Simulation summary

Compound & Case & Method & Remark & Result \\
\hline
neutral Cu atom interacting with a neutral Zr atom in vacuum & lowest electronic state found, head-on collision, by centre-of-mass energy & scalar-relativistic CCSD(T) & not checked against measurements; less sure, as one determinant describes the pair poorly & closest-approach distance at 1 eV 1.876 Å; closest-approach distance at 3 eV 1.743 Å; closest-approach distance at 10 eV 1.516 Å; closest-approach distance at 30 eV 1.285 Å; closest-approach distance at 100 eV 1.029 Å \\
neutral Cu atom interacting with a neutral Sr atom in vacuum & lowest electronic state found, head-on collision, by centre-of-mass energy & scalar-relativistic CCSD(T) & not checked against measurements; less sure, as one determinant describes the pair poorly & closest-approach distance at 30 eV 1.302 Å; closest-approach distance at 100 eV 1.029 Å \\
neutral Cl atom interacting with a neutral Pt atom in vacuum & lowest electronic state found, head-on collision, by centre-of-mass energy & scalar-relativistic CCSD(T) & not checked against measurements & closest-approach distance at 300 eV 0.837 Å; closest-approach distance at 1000 eV 0.604 Å \\
neutral Rh atom interacting with a neutral I atom in vacuum & lowest electronic state found, head-on collision, by centre-of-mass energy & scalar-relativistic Hartree-Fock & not checked against measurements & closest-approach distance at 1000 eV 0.720 Å; closest-approach distance at 3000 eV 0.519 Å \\
neutral Si atom interacting with a neutral Sr atom in vacuum & lowest electronic state found, head-on collision, by centre-of-mass energy & scalar-relativistic CCSD(T) & not checked against measurements & closest-approach distance at 1000 eV 0.515 Å; closest-approach distance at 3000 eV 0.3379 Å \\
neutral C atom interacting with a neutral Os atom in vacuum & lowest electronic state found, head-on collision, by centre-of-mass energy & scalar-relativistic PBE0 & not checked against measurements; lacks spin-orbit coupling, which matters here & closest-approach distance at 1 eV 1.277 Å; closest-approach distance at 3 eV 1.245 Å; closest-approach distance at 10 eV 1.162 Å; closest-approach distance at 30 eV 1.028 Å; closest-approach distance at 100 eV 0.835 Å \\
neutral H atom interacting with a neutral Kr atom in vacuum & lowest electronic state found, head-on collision, by centre-of-mass energy & scalar-relativistic ωB97M-V & not checked against measurements & closest-approach distance at 1000 eV 0.1728 Å; closest-approach distance at 3000 eV 0.0903 Å \\
an isolated pair of neutral Co and Bi atoms & lowest electronic state found, head-on collision, by centre-of-mass energy & scalar-relativistic ωB97M-V & not checked against measurements; lacks spin-orbit coupling, which matters here & closest-approach distance at 1 eV 1.986 Å; closest-approach distance at 3 eV 1.866 Å; closest-approach distance at 10 eV 1.663 Å; closest-approach distance at 30 eV 1.429 Å; closest-approach distance at 100 eV 1.151 Å; closest-approach distance at 300 eV 0.906 Å \\
neutral Ga atom interacting with a neutral Rh atom in vacuum & lowest electronic state found, head-on collision, by centre-of-mass energy & scalar-relativistic r2SCAN & not checked against measurements & closest-approach distance at 1 eV 1.731 Å; closest-approach distance at 3 eV 1.661 Å; closest-approach distance at 10 eV 1.517 Å; closest-approach distance at 30 eV 1.328 Å; closest-approach distance at 100 eV 1.083 Å; closest-approach distance at 300 eV 0.847 Å \\
neutral Nb atom interacting with a neutral Mo atom in vacuum & lowest electronic state found, head-on collision, by centre-of-mass energy & scalar-relativistic LDA & not checked against measurements & closest-approach distance at 1000 eV 0.664 Å; closest-approach distance at 3000 eV 0.4723 Å \\
free pair of neutral silver atoms & lowest electronic state found, head-on collision, by centre-of-mass energy & scalar-relativistic r2SCAN & not checked against measurements & closest-approach distance at 1 eV 1.990 Å; closest-approach distance at 3 eV 1.888 Å; closest-approach distance at 10 eV 1.703 Å; closest-approach distance at 30 eV 1.483 Å; closest-approach distance at 100 eV 1.207 Å; closest-approach distance at 300 eV 0.949 Å \\
neutral Ti atom interacting with a neutral Nb atom in vacuum & lowest electronic state found, head-on collision, by centre-of-mass energy & scalar-relativistic r2SCAN & not checked against measurements & closest-approach distance at 1000 eV 0.576 Å; closest-approach distance at 3000 eV 0.3963 Å \\
an isolated pair of neutral Ba atoms & lowest electronic state found, head-on collision, by centre-of-mass energy & scalar-relativistic Hartree-Fock & not checked against measurements & closest-approach distance at 1 eV 3.130 Å; closest-approach distance at 3 eV 2.636 Å; closest-approach distance at 10 eV 2.179 Å; closest-approach distance at 30 eV 1.802 Å; closest-approach distance at 100 eV 1.407 Å; closest-approach distance at 300 eV 1.058 Å \\
an isolated pair of neutral N and As atoms & lowest electronic state found, head-on collision, by centre-of-mass energy & scalar-relativistic MP2 & not checked against measurements & closest-approach distance at 1000 eV 0.3884 Å; closest-approach distance at 3000 eV 0.2432 Å \\
an isolated pair of neutral Mg and Tl atoms & lowest electronic state found, head-on collision, by centre-of-mass energy & scalar-relativistic PBE0 & not checked against measurements & closest-approach distance at 1000 eV 0.563 Å; closest-approach distance at 3000 eV 0.3897 Å \\
neutral O atom interacting with a neutral Sn atom in vacuum & lowest electronic state found, head-on collision, by centre-of-mass energy & scalar-relativistic Hartree-Fock & not checked against measurements & closest-approach distance at 1000 eV 0.468 Å; closest-approach distance at 3000 eV 0.3017 Å \\
neutral Ga atom interacting with a neutral Nb atom in vacuum & lowest electronic state found, head-on collision, by centre-of-mass energy & scalar-relativistic MP2 & not checked against measurements; less sure, as one determinant describes the pair poorly & closest-approach distance at 1 eV 1.925 Å; closest-approach distance at 3 eV 1.800 Å; closest-approach distance at 10 eV 1.597 Å \\
neutral In atom interacting with a neutral Re atom in vacuum & lowest electronic state found, head-on collision, by centre-of-mass energy & scalar-relativistic r2SCAN & not checked against measurements & closest-approach distance at 300 eV 0.983 Å; closest-approach distance at 1000 eV 0.741 Å; closest-approach distance at 3000 eV 0.546 Å \\
neutral He atom interacting with a neutral O atom in vacuum & lowest electronic state found, head-on collision, by centre-of-mass energy & scalar-relativistic Hartree-Fock & not checked against measurements & closest-approach distance at 1 eV 1.568 Å; closest-approach distance at 3 eV 1.280 Å; closest-approach distance at 10 eV 0.713 Å; closest-approach distance at 30 eV 0.533 Å; closest-approach distance at 100 eV 0.3724 Å; closest-approach distance at 300 eV 0.241 Å \\
neutral Co atom interacting with a neutral Mo atom in vacuum & lowest electronic state found, head-on collision, by centre-of-mass energy & scalar-relativistic PBE0 & not checked against measurements & closest-approach distance at 1000 eV 0.599 Å; closest-approach distance at 3000 eV 0.4199 Å \\
an isolated pair of neutral H and Mg atoms & lowest electronic state found, head-on collision, by centre-of-mass energy & scalar-relativistic r2SCAN & not checked against measurements & closest-approach distance at 1000 eV 0.0998 Å \\
an isolated pair of neutral Ne and Pt atoms & lowest electronic state found, head-on collision, by centre-of-mass energy & scalar-relativistic CCSD(T) & not checked against measurements & closest-approach distance at 300 eV 0.739 Å; closest-approach distance at 1000 eV 0.524 Å; closest-approach distance at 3000 eV 0.3584 Å \\
neutral Na atom interacting with a neutral Pd atom in vacuum & lowest electronic state found, head-on collision, by centre-of-mass energy & scalar-relativistic MP2 & not checked against measurements & closest-approach distance at 1 eV 1.888 Å; closest-approach distance at 3 eV 1.717 Å; closest-approach distance at 10 eV 1.466 Å; closest-approach distance at 30 eV 1.228 Å; closest-approach distance at 100 eV 0.962 Å; closest-approach distance at 1000 eV 0.4982 Å \\
neutral Cu atom interacting with a neutral Os atom in vacuum & lowest electronic state found, head-on collision, by centre-of-mass energy & scalar-relativistic ωB97M-V & not checked against measurements; lacks spin-orbit coupling, which matters here & closest-approach distance at 1 eV 1.879 Å; closest-approach distance at 3 eV 1.768 Å; closest-approach distance at 10 eV 1.570 Å; closest-approach distance at 30 eV 1.339 Å; closest-approach distance at 100 eV 1.086 Å \\
an isolated pair of neutral Ar and Ta atoms & lowest electronic state found, head-on collision, by centre-of-mass energy & scalar-relativistic PBE0 & not checked against measurements; lacks spin-orbit coupling, which matters here & closest-approach distance at 1 eV 2.257 Å; closest-approach distance at 3 eV 1.967 Å; closest-approach distance at 10 eV 1.669 Å; closest-approach distance at 30 eV 1.387 Å; closest-approach distance at 100 eV 1.084 Å \\
neutral Sn atom interacting with a neutral Xe atom in vacuum & lowest electronic state found, head-on collision, by centre-of-mass energy & scalar-relativistic PBE0 & not checked against measurements & closest-approach distance at 1 eV 2.537 Å; closest-approach distance at 3 eV 2.275 Å; closest-approach distance at 10 eV 1.949 Å; closest-approach distance at 30 eV 1.632 Å; closest-approach distance at 100 eV 1.288 Å; closest-approach distance at 300 eV 1.013 Å \\
neutral He atom interacting with a neutral Pt atom in vacuum & lowest electronic state found, head-on collision, by centre-of-mass energy & scalar-relativistic Hartree-Fock & not checked against measurements; lacks spin-orbit coupling, which matters here & closest-approach distance at 1 eV 1.739 Å; closest-approach distance at 3 eV 1.387 Å; closest-approach distance at 10 eV 1.111 Å; closest-approach distance at 30 eV 0.894 Å; closest-approach distance at 100 eV 0.664 Å \\
neutral Xe atom interacting with a neutral Tl atom in vacuum & lowest electronic state found, head-on collision, by centre-of-mass energy & scalar-relativistic Hartree-Fock & not checked against measurements; lacks spin-orbit coupling, which matters here & closest-approach distance at 1 eV 2.843 Å; closest-approach distance at 3 eV 2.450 Å; closest-approach distance at 10 eV 2.032 Å; closest-approach distance at 30 eV 1.679 Å; closest-approach distance at 100 eV 1.333 Å \\
an isolated pair of neutral Sb and Pt atoms & lowest electronic state found, head-on collision, by centre-of-mass energy & scalar-relativistic r2SCAN & not checked against measurements & closest-approach distance at 300 eV 1.015 Å; closest-approach distance at 1000 eV 0.761 Å; closest-approach distance at 3000 eV 0.561 Å \\
an isolated pair of neutral Ca and Re atoms & lowest electronic state found, head-on collision, by centre-of-mass energy & scalar-relativistic PBE0 & not checked against measurements; lacks spin-orbit coupling, which matters here & closest-approach distance at 1 eV 2.002 Å; closest-approach distance at 3 eV 1.806 Å; closest-approach distance at 10 eV 1.565 Å; closest-approach distance at 30 eV 1.336 Å; closest-approach distance at 100 eV 1.071 Å \\
neutral Ar atom interacting with a neutral As atom in vacuum & lowest electronic state found, head-on collision, by centre-of-mass energy & scalar-relativistic ωB97M-V & not checked against measurements & closest-approach distance at 1 eV 2.523 Å; closest-approach distance at 3 eV 2.000 Å; closest-approach distance at 10 eV 1.609 Å; closest-approach distance at 30 eV 1.323 Å; closest-approach distance at 100 eV 1.023 Å; closest-approach distance at 300 eV 0.751 Å \\
neutral N atom interacting with a neutral Ag atom in vacuum & lowest electronic state found, head-on collision, by centre-of-mass energy & scalar-relativistic Hartree-Fock & not checked against measurements & closest-approach distance at 1000 eV 0.4361 Å; closest-approach distance at 3000 eV 0.2814 Å \\